Q: What does r²SCAN give for Rh₄Cu₃Sb in I4/mmm?
A: The absorption cross section per particle volume (C_abs/V) for a small sphere immersed in water, 400 to 700 nm is 15 μm²/μm³ and the absorption cross section per particle volume (C_abs/V) for a small sphere immersed in water, 700 to 1350 nm is 5.7 μm²/μm³.

Task: estimate the r²SCAN result for ZrNiIn₂ in Cmcm.
Answer: absorption cross section per particle volume (C_abs/V) for a small sphere immersed in water, 400 to 700 nm 14 μm²/μm³ and absorption cross section per particle volume (C_abs/V) for a small sphere immersed in water, 700 to 1350 nm 4.9 μm²/μm³

Q: What does r²SCAN give for Y₃PtZn₃Ge₂ in P6̄2m?
A: The absorption cross section per particle volume (C_abs/V) for a small sphere immersed in water, 400 to 700 nm is 11 μm²/μm³ and the absorption cross section per particle volume (C_abs/V) for a small sphere immersed in water, 700 to 1350 nm is 5.4 μm²/μm³.

Task: estimate the r²SCAN result for MgScZrS₄ in Imma.
Answer: absorption cross section per particle volume (C_abs/V) for a small sphere immersed in water, 400 to 700 nm 1.8 μm²/μm³ and absorption cross section per particle volume (C_abs/V) for a small sphere immersed in water, 700 to 1350 nm 13 μm²/μm³

Task: estimate the r²SCAN result for Ca₅Pd in Pmma.
Answer: absorption cross section per particle volume (C_abs/V) for a small sphere immersed in water, 400 to 700 nm 64 μm²/μm³ and absorption cross section per particle volume (C_abs/V) for a small sphere immersed in water, 700 to 1350 nm 6.1 μm²/μm³

Q: What does r²SCAN give for Ca3MgAu3 in Cmcm?
A: The absorption cross section per particle volume (C_abs/V) for a small sphere immersed in water, 400 to 700 nm is 35 μm²/μm³ and the absorption cross section per particle volume (C_abs/V) for a small sphere immersed in water, 700 to 1350 nm is 4.7 μm²/μm³.

Task: estimate the r²SCAN result for LaNb₂N₄ in Cmcm.
Answer: absorption cross section per particle volume (C_abs/V) for a small sphere immersed in water, 400 to 700 nm 9.6 μm²/μm³ and absorption cross section per particle volume (C_abs/V) for a small sphere immersed in water, 700 to 1350 nm 5.6 μm²/μm³

Q: What does r²SCAN give for LaScNi2As2 in P-3m1?
A: The absorption cross section per particle volume (C_abs/V) for a small sphere immersed in water, 400 to 700 nm is 15 μm²/μm³ and the absorption cross section per particle volume (C_abs/V) for a small sphere immersed in water, 700 to 1350 nm is 5.4 μm²/μm³.

Task: estimate the r²SCAN result for Mg₂Rh₂Zn₃ in C2/m.
Answer: absorption cross section per particle volume (C_abs/V) for a small sphere immersed in water, 400 to 700 nm 20 μm²/μm³ and absorption cross section per particle volume (C_abs/V) for a small sphere immersed in water, 700 to 1350 nm 5.3 μm²/μm³

Q: What does r²SCAN give for Co₈Pd in I4/mmm?
A: The absorption cross section per particle volume (C_abs/V) for a small sphere immersed in water, 400 to 700 nm is 14 μm²/μm³ and the absorption cross section per particle volume (C_abs/V) for a small sphere immersed in water, 700 to 1350 nm is 3.7 μm²/μm³.

Q: What does r²SCAN give for Sc2Ni3Zn4 in Fmmm?
A: The absorption cross section per particle volume (C_abs/V) for a small sphere immersed in water, 400 to 700 nm is 17 μm²/μm³ and the absorption cross section per particle volume (C_abs/V) for a small sphere immersed in water, 700 to 1350 nm is 3.6 μm²/μm³.

Q: What does r²SCAN give for Cu₃Zn₂ in R3̄m?
A: The absorption cross section per particle volume (C_abs/V) for a small sphere immersed in water, 400 to 700 nm is 20 μm²/μm³ and the absorption cross section per particle volume (C_abs/V) for a small sphere immersed in water, 700 to 1350 nm is 1.6 μm²/μm³.

Q: What does r²SCAN give for SrYGa₄ in I4̄m2?
A: The absorption cross section per particle volume (C_abs/V) for a small sphere immersed in water, 400 to 700 nm is 16 μm²/μm³ and the absorption cross section per particle volume (C_abs/V) for a small sphere immersed in water, 700 to 1350 nm is 8.2 μm²/μm³.

Q: What does r²SCAN give for Zr₂TiCu in P4/mmm?
A: The absorption cross section per particle volume (C_abs/V) for a small sphere immersed in water, 400 to 700 nm is 16 μm²/μm³ and the absorption cross section per particle volume (C_abs/V) for a small sphere immersed in water, 700 to 1350 nm is 3.0 μm²/μm³.

Q: What does r²SCAN give for Y2Zn2Te in R-3m?
A: The absorption cross section per particle volume (C_abs/V) for a small sphere immersed in water, 400 to 700 nm is 20 μm²/μm³ and the absorption cross section per particle volume (C_abs/V) for a small sphere immersed in water, 700 to 1350 nm is 9.5 μm²/μm³.

Task: estimate the r²SCAN result for Ca₂MgIr₂Sn₃ in Cm.
Answer: absorption cross section per particle volume (C_abs/V) for a small sphere immersed in water, 400 to 700 nm 19 μm²/μm³ and absorption cross section per particle volume (C_abs/V) for a small sphere immersed in water, 700 to 1350 nm 7.1 μm²/μm³

Q: What does r²SCAN give for MgRhZn₄ in F4̄3m?
A: The absorption cross section per particle volume (C_abs/V) for a small sphere immersed in water, 400 to 700 nm is 11 μm²/μm³ and the absorption cross section per particle volume (C_abs/V) for a small sphere immersed in water, 700 to 1350 nm is 7.7 μm²/μm³.

Task: estimate the r²SCAN result for La₃Rh₂Sn₇ in Cmmm.
Answer: absorption cross section per particle volume (C_abs/V) for a small sphere immersed in water, 400 to 700 nm 15 μm²/μm³ and absorption cross section per particle volume (C_abs/V) for a small sphere immersed in water, 700 to 1350 nm 5.6 μm²/μm³

Task: estimate the r²SCAN result for Mg₂Pd₂Ga in C2/c.
Answer: absorption cross section per particle volume (C_abs/V) for a small sphere immersed in water, 400 to 700 nm 20 μm²/μm³ and absorption cross section per particle volume (C_abs/V) for a small sphere immersed in water, 700 to 1350 nm 4.3 μm²/μm³

Task: estimate the r²SCAN result for La₂NiCu in Amm2.
Answer: absorption cross section per particle volume (C_abs/V) for a small sphere immersed in water, 400 to 700 nm 19 μm²/μm³ and absorption cross section per particle volume (C_abs/V) for a small sphere immersed in water, 700 to 1350 nm 5.5 μm²/μm³

Task: estimate the r²SCAN result for Ba₂RhPt₃As₄ in P4̄m2.
Answer: absorption cross section per particle volume (C_abs/V) for a small sphere immersed in water, 400 to 700 nm 22 μm²/μm³ and absorption cross section per particle volume (C_abs/V) for a small sphere immersed in water, 700 to 1350 nm 7.2 μm²/μm³

Q: What does r²SCAN give for Y2NiPd in Pmn21?
A: The absorption cross section per particle volume (C_abs/V) for a small sphere immersed in water, 400 to 700 nm is 19 μm²/μm³ and the absorption cross section per particle volume (C_abs/V) for a small sphere immersed in water, 700 to 1350 nm is 5.7 μm²/μm³.

Task: estimate the r²SCAN result for PrAsSe in P4/nmm.
Answer: absorption cross section per particle volume (C_abs/V) for a small sphere immersed in water, 400 to 700 nm 23 μm²/μm³ and absorption cross section per particle volume (C_abs/V) for a small sphere immersed in water, 700 to 1350 nm 4.6 μm²/μm³

Q: What does r²SCAN give for Sc3CuC2 in P63/mmc?
A: The absorption cross section per particle volume (C_abs/V) for a small sphere immersed in water, 400 to 700 nm is 19 μm²/μm³ and the absorption cross section per particle volume (C_abs/V) for a small sphere immersed in water, 700 to 1350 nm is 2.5 μm²/μm³.

Task: estimate the r²SCAN result for MgCuAu6 in P4/mmm.
Answer: absorption cross section per particle volume (C_abs/V) for a small sphere immersed in water, 400 to 700 nm 27 μm²/μm³ and absorption cross section per particle volume (C_abs/V) for a small sphere immersed in water, 700 to 1350 nm 1.3 μm²/μm³

Q: What does r²SCAN give for TiRh₂Zn in Fm3̄m?
A: The absorption cross section per particle volume (C_abs/V) for a small sphere immersed in water, 400 to 700 nm is 9.2 μm²/μm³ and the absorption cross section per particle volume (C_abs/V) for a small sphere immersed in water, 700 to 1350 nm is 4.3 μm²/μm³.

Q: What does r²SCAN give for Cu₃Ag in I4/mmm?
A: The absorption cross section per particle volume (C_abs/V) for a small sphere immersed in water, 400 to 700 nm is 31 μm²/μm³ and the absorption cross section per particle volume (C_abs/V) for a small sphere immersed in water, 700 to 1350 nm is 0.71 μm²/μm³.

Task: estimate the r²SCAN result for Hf₅Ru₄Zn in P4/mmm.
Answer: absorption cross section per particle volume (C_abs/V) for a small sphere immersed in water, 400 to 700 nm 12 μm²/μm³ and absorption cross section per particle volume (C_abs/V) for a small sphere immersed in water, 700 to 1350 nm 4.0 μm²/μm³

Q: What does r²SCAN give for In₅Se in P4/mmm?
A: The absorption cross section per particle volume (C_abs/V) for a small sphere immersed in water, 400 to 700 nm is 8.4 μm²/μm³ and the absorption cross section per particle volume (C_abs/V) for a small sphere immersed in water, 700 to 1350 nm is 1.8 μm²/μm³.

Task: estimate the r²SCAN result for Dy₃PbC in Pm3̄m.
Answer: absorption cross section per particle volume (C_abs/V) for a small sphere immersed in water, 400 to 700 nm 14 μm²/μm³ and absorption cross section per particle volume (C_abs/V) for a small sphere immersed in water, 700 to 1350 nm 4.0 μm²/μm³

Task: estimate the r²SCAN result for Ca₄AlSn₃ in Pmm2.
Answer: absorption cross section per particle volume (C_abs/V) for a small sphere immersed in water, 400 to 700 nm 13 μm²/μm³ and absorption cross section per particle volume (C_abs/V) for a small sphere immersed in water, 700 to 1350 nm 5.2 μm²/μm³

Task: estimate the r²SCAN result for CaNiAs₂ in I4/mmm.
Answer: absorption cross section per particle volume (C_abs/V) for a small sphere immersed in water, 400 to 700 nm 25 μm²/μm³ and absorption cross section per particle volume (C_abs/V) for a small sphere immersed in water, 700 to 1350 nm 4.0 μm²/μm³